Calculated properties

* NiAs-type SnCu, biaxial ε∥ = +2.4%, (101̄0) plane: DFT (PBEsol) lowest optical phonon at the zone centre (negative if imaginary) 108.3 cm⁻¹
* Sr4NiPtZn2N2 (I4/mmm): DFT (PBEsol) calculated band gap 0.00 eV